Calculated properties

Compound  Space group  System  Theory  Result
Nb5N6  #193  Au as a dilute alloying solute  DFT-PBEsol  gold heat of solution 3.81 eV; ΔH_sol(Au) at saturation 3.81 eV; volume change per Au solute atom 8.1 Å³
Zr2Mo2C3  C2/m  dilute Au solute  DFT (r2SCAN)  gold heat of solution 2.71 eV; ΔH_sol(Au) at saturation 2.88 eV; volume change per Au solute atom 3.6 Å³
Ti3InC2  #194  Au as a dilute alloying solute  DFT (r2SCAN)  gold heat of solution -0.67 eV; ΔH_sol(Au) at saturation -0.07 eV; volume change per Au solute atom -3.6 Å³
Hf5Si4  #92  Au as a dilute alloying solute  DFT (r2SCAN)  gold heat of solution 0.45 eV; ΔH_sol(Au) at saturation 0.95 eV; volume change per Au solute atom 7.5 Å³
TaV2C2  #166  Au as a dilute alloying solute  DFT (r2SCAN)  gold heat of solution 2.02 eV; ΔH_sol(Au) at saturation 2.10 eV; volume change per Au solute atom 12.8 Å³
FeCo8  I4/mmm  dilute Au solute  DFT (r2SCAN)  gold heat of solution 0.59 eV; ΔH_sol(Au) at saturation 0.59 eV; volume change per Au solute atom 6.1 Å³
Ti3NbN4  #221  Au as a dilute alloying solute  DFT (r2SCAN)  gold heat of solution 4.86 eV; ΔH_sol(Au) at saturation 4.87 eV; volume change per Au solute atom 15.6 Å³
Ta2Nb3C4  C2/m  dilute Au solute  DFT (r2SCAN)  gold heat of solution 3.08 eV; ΔH_sol(Au) at saturation 3.08 eV; volume change per Au solute atom 3.7 Å³
ε-Ag3Sn  Pmmn  dilute Au solute  DFT (r2SCAN)  gold heat of solution -0.20 eV; ΔH_sol(Au) at saturation 0.09 eV; volume change per Au solute atom -6.5 Å³; binding energy Eb of the Au–vacancy pair -0.10 eV
CsCl-type RuSi  Pm-3m  dilute Au solute  DFT-PBEsol  gold heat of solution 1.52 eV; ΔH_sol(Au) at saturation 1.52 eV; volume change per Au solute atom 6.3 Å³
Ti3C  #71  Au as a dilute alloying solute  DFT (r2SCAN)  gold heat of solution 0.81 eV; ΔH_sol(Au) at saturation 2.36 eV; volume change per Au solute atom -2.3 Å³
TaRu7  #187  Au as a dilute alloying solute  DFT-PBEsol  gold heat of solution 0.42 eV; ΔH_sol(Au) at saturation 0.42 eV; volume change per Au solute atom 2.6 Å³
Ta5Ru6Rh  #71  Au as a dilute alloying solute  DFT (r2SCAN)  gold heat of solution 0.05 eV; ΔH_sol(Au) at saturation 0.05 eV; volume change per Au solute atom 3.2 Å³
MnCo8  I4/mmm  dilute Au solute  DFT (r2SCAN)  gold heat of solution 0.57 eV; ΔH_sol(Au) at saturation 0.81 eV; volume change per Au solute atom 4.0 Å³
D022 titanium trialuminide  -  Au as a dilute alloying solute  DFT (r2SCAN)  gold heat of solution -0.12 eV; ΔH_sol(Au) at saturation 0.71 eV; volume change per Au solute atom 1.8 Å³; binding energy Eb of the Au–vacancy pair 0.41 eV
Hf2GaN  #194  Au as a dilute alloying solute  DFT (r2SCAN)  gold heat of solution -0.32 eV; ΔH_sol(Au) at saturation 0.31 eV; volume change per Au solute atom 3.0 Å³